formula  space group  theory  formation energy [eV per atom]
YBaBr₅  C2/c  r2SCAN+rVV10  -2.2
Ni₃TiHf₂  Pmmn  DFT-r2SCAN  -0.5
Mo₃N₂Cl₁₁  Pca2₁  r2SCAN+U+rVV10  -0.7
C₈H₁₀Cl₂MnN₄O₂  C2/c  r2SCAN+rVV10  -0.4
Zr4VZn3  P4/mmm  DFT-r2SCAN  -0.3
Ti4Pd2Zn  R-3m  DFT-r2SCAN  -0.4
Sc2Rh5BeB2  P4/mbm  DFT-r2SCAN  -0.9
SnAu₂La₂  P4/mbm  DFT-r2SCAN  -0.9